Calculated properties

According to PET-OMAD-S+D3(BJ) (machine-learned potential), Ca2TiGeN4 in I-4 (-1% uniaxial strain along [100]) has a strain energy E$_s$ of -7.125 meV/atom and a uniaxial stress (tension positive) of 0.242 GPa.
According to GGA-PBEsol, monoclinic ordered Ta$_{0.5}$Nb$_{0.5}$N in Cm has a N(E) within ~0.4 eV of E$_F$ of 0.545 states/eV per atom.
According to MEAM (force field), L10 iron platinum in P4/mmm (+1% biaxial strain in the (001) plane, other dimensions held) has a strain energy E$_s$ of 4.215 meV/atom and an average in-plane stress (tensile positive) of 4.928 GPa.
According to GGA-PBEsol, rhombohedral IGZO in R3m (+2% uniaxial strain along [11-20], other dimensions held) has a strain energy E$_s$ of 3.238 meV/atom and a uniaxial stress (tension positive) of 4.752 GPa.
According to GLLB-SC, monoclinic ordered Ge$_{0.25}$Si$_{0.75}$ in P2/m (+0.5% uniaxial strain along [100]) has a hole effective mass m$_h$* harmonically averaged over directions of 0.222 m₀.
According to GGA-PBE, rhombohedral AgF$_2$Li in R-3m (remark: doubtful) has a hole effective mass m$_h$* harmonically averaged over directions of 1.100 m₀.
At the RPBE level, orthorhombic Hf$_2$O$_6$PbSn in Amm2 (+2% biaxial strain in the (010) plane) shows a computed direct gap E$_g$,dir of 2.572 eV.
According to GGA-PBEsol, trigonal Ce$_2$O$_6$Zr in P-3m1 has a V/N of 12.3 Å³ per atom.
According to TPSS, cubic iron monosilicide in Fm-3m (remark: not the ground state) has a N(E) within ~0.2 eV of E$_F$ of 1.354 states/eV per atom, a mean carrier speed at the Fermi energy of 3.144 10⁵ m/s, a near-E$_F$ spin polarization of -56.42 % and a maximum site-projected spin moment of 1.656 Bohr magnetons.
According to r2SCAN meta-GGA, cubic CoZrF6 in Fm-3m has a computed VBM–CBM gap of 0.00 eV.
According to PET-OMAD-S+D3(BJ) (machine-learned potential), monoclinic Mo$_3$S$_6$Se$_2$W in Cm (at 2 GPa) has a V/N of 16.5 Å³ per atom.
At the MACE-MPA-0 (machine-learned potential) level, tetragonal NbO$_6$SnSr$_2$ in P4/m shows a wavenumber of the lowest-lying optical phonon at the Brillouin zone centre (negative if imaginary) of 24.49 cm-1.